{"compound": "Ti(CH3CH(CH3)O)3(CH3C(CH3)O) adsorbed on Si-terminated C54-TiSi2(111)", "method": "RPBE//rev-vdW-DF2", "remark": "the same calculation in rev-vdW-DF2 missed its lab check", "formation energy w.r.t. Ti(s) + CH4(g) + H2O(g) + H2(g) [eV]": 8.20}
{"compound": "H-covered Cu(100) at a coverage of 3.9 H atoms/nm², starting from the clean surface", "system": "1.01 nm² cell", "method": "rev-vdW-DF2//r2SCAN+rVV10", "remark": "r2SCAN+rVV10 missed its lab check on level shifts", "E_vac − EF [eV]": 4.76, "work function change upon surface modification [eV]": 0.00}
{"compound": "CuAu-I ordered InGaAs2", "space_group": "P-4m2", "system": "Zn on Ga's site, In and Ga in alternate (001) planes (the real alloy is mostly random), charge -1, atom: As with 1 Ga at 2.44 Å, 1 Zn at 2.47 Å and 2 In at 2.60 Å, 2.5 Å from the defect", "method": "r²SCAN", "net Bader charge on As in the ground state [e]": -0.70, "As Bader charge variation ΔQ with respect to the perfect lattice [e]": -0.01}
{"compound": "rutile SnO2", "space_group": "P42/mnm", "system": "Pd on Sn's site, charge 0, atom: Sn with 6 O at 2.05 to 2.07 Å, 3.2 Å from the defect", "method": "HSE06 ΔSCF on r2SCAN geometries", "remark": "such values missed their lab check, which had only other elements", "EB(Sn 3d) − EB(Sn 3d, perfect crystal) [eV]": -0.08}